First-principles data

Q: What does r2SCAN meta-GGA give for the (0 1 0) facet of CuCdAlTe₃ (Cc)?
A: The surface energy is 0.37 J/m².

Q: What does r2SCAN+rVV10 give for Mo₃Te₃Br (R3̄)?
A: The free path beyond which half of the heat is carried at 300 K by the Boltzmann equation in r2SCAN is 120.8 nm and the share of the heat-carrying phonons' scattering that is by four-phonon collisions at 300 K by the Boltzmann equation in r2SCAN is 3.4 %.